## Cd4SSe2Te in P-4m2, tetragonal
WC results
volume: 29.1 A^3/atom

## In2Ga2AsP2Sb in P2, -2% biaxial strain in the (100) plane
r2SCAN results
lattice parameter along the a axis: 5.990 Å
lattice parameter b: 5.813 Å
lattice parameter c: 5.772 Å
crystal density: 5.186 g/cm3
average distance from each atom to its closest neighbor: 2.476 Å
minimum first-shell distance around In: 2.556 Å

## Sr3In2SnGe in Imm2, orthorhombic, same cell size and shape as Sr3Al2SnGe
HSE06 results
calculated band gap Eg: 0.00 eV

## Pb4CGe3 in P-4m2, tetragonal
r2SCAN results
remark: without LO-TO splitting
highest-frequency Γ mode without LO–TO splitting: 382 cm^-1

## MoVCu2Ge4 in P4mm, tetragonal
PET-OMAD-S (machine-learned potential) results
lowest zone-center optical phonon frequency (negative if imaginary): 100.1 cm^-1

## SnSbSe in Pmn2_1, orthorhombic
PBEsol results
volume: 30.1 A^3/atom

## Al4Pt2GaGe in P-6m2, hexagonal
r2SCAN results
D(E) averaged from about 0.2 eV below to about 0.2 eV above EF: 0.235 states/eV per atom

## PbF3 in Fm-3m, cubic
HSE06 results
ΔHf: -2.17 eV/atom

## V2CP MAX phase
r2SCAN results
volume: 11.0 A^3/atom

## Hf2PtS5Se in P3m1, trigonal, under uniaxial strain of +2% in the [1-100] direction
rVV10 results
lowest zone-center optical phonon frequency (negative if imaginary): 21.12 cm^-1

## Mg3Pt2Au in P4/mmm, tetragonal, +0.75% (110) biaxial strain
r2SCAN results
D(E) averaged from about 0.2 eV below to about 0.2 eV above EF: 0.234 states/eV per atom
total energy per atom referenced to zero strain: 0.949 meV per atom
average in-plane normal stress (+ tensile, − compressive): 1.228 GPa

## C2GeSi5 in Pmm2
PET-OMat-S (machine-learned potential) results
ΔHf: 0.18 eV/atom